With DFT (LDA), we obtain for rock-salt CaO with 4 Ba for Ca in 16 formula units (one quasi-random cell, stress-free, space group P1, pseudocubic axes a ≤ b ≤ c) (remark: not checked against measurements; includes local shifts around the defects) an average polar displacement of Ca along a of 0.005 Å, an avg. Ca polar shift ∥ b of 0.049 Å, a mean polar off-centring of calcium along the c axis of 0.091 Å and a P_ion (formal charges) of 12.8 μC/cm2.